Computed values

Rh3Sn4 (space group No. 166), silver atom occupying a rhodium lattice site (Ag_Rh) (next to 2 Rh and 6 Sn), site fraction 1/12; r2SCAN meta-GGA; lattice parameter a 4.138 Å; lattice parameter c 28.76 Å; average distance from the dopant site to its 8 nearest neighbors 2.831 Å; volumetric strain based on volume per atom 1.114 %
Cs2TcF6 (space group P-3m1), (11-20) surface, 12.4 Å film; r2SCAN meta-GGA; average nearest-neighbor distance ⟨d_NN⟩ 2.179 Å; z_max − z_min of the slab's atomic positions 11.75 Å; shortest nearest-neighbor distance 1.885 Å
Sn5Ge3Si4 (space group No. 156), neutral vacancy on the tin sublattice (V_Sn) (site 5 of 5), 36-atom simulation cell, with respect to the elemental phases; vdW-DF2 (remark: doubtful: it includes the strain energy of another functional's geometry); defect formation energy -1.89 eV
La8As5P (space group No. 82), neutral vacancy on the arsenic sublattice (V_As) (site 2 of 2), 28-atom simulation cell, with respect to the elemental phases; vdW-DF3-opt1 (remark: doubtful: it includes the strain energy of another functional's geometry); defect formation energy 4.06 eV